Ga2Al3PSb4 (space group R3m), (11-20) surface, 4.2 Å film
functional: r²SCAN
surface energy: 0.49 J/m²